Calculated properties

Task: estimate the r2SCAN result for CuTa2O6 (space group Immm).
Answer: formation energy from the elements -2.56 eV per atom